HSE06 on r²SCAN geometries predicts that an O atom (bonded to 2 In and 2 Zn at 1.94 to 2.14 Å) in amorphous InGaZnO4 (cooled at 3 K/ps) (defect-free, quenched sample 4) (remark: such values missed their lab check; a learned potential made the glass) has a ¹⁷O quadrupolar coupling constant C_Q of -2.33 MHz.